hafnium copper silicide (HfCuSi) (space group Pnma), (210) surface by r²SCAN -> surface energy per unit area 1.83 J m⁻²